| formula | symmetry | theory | computed gap between filled and empty levels [eV] |
|---|---|---|---|
| NbAs | I41md | PBE0 | 0.128 |